Computed values

cubic NbW$_2$Mo(110) in F$\bar{4}$3m, cubic, 11.2 Å film by HSE12 (remark: doubtful) → density of states within about 0.2 eV of the Fermi level 0.454 states/eV per atom